[HSE12] ordered Mo₀.₆₂₅W₀.₃₇₅ [P4/mmm]: calculated VBM–CBM gap = 0.00 eV
[DD-RSH-CAM+SOC] Sr2Ca4TeS5 [C2]: calculated VBM–CBM gap = 3.54 eV
[hybrid DFT (HSE06)] Zn₂SnPbSb₄ [I4̄], external pressure of 6 GPa (remark: doubtful): calculated VBM–CBM gap = 0.31 eV
[DFT-LDA] Pt₆GaGe [I4̄2m]: calculated VBM–CBM gap = 0.00 eV